compound & space group & theory & calculated E$_{gap}$ [eV] \\
\hline
CuZnP2O7 & P21/c & r2SCAN+U & 2.4 \\